Computed values

| compound | system | functional | remark | first adiabatic ionization energy [eV] |
|---|---|---|---|---|
| gaseous CoCl2(C2H4) | name: dichloro(ethylene)cobalt | ωB97M-V//ωB97X-D3(BJ) | not checked against measurements; a ground state's spin is unsure | 9.56 |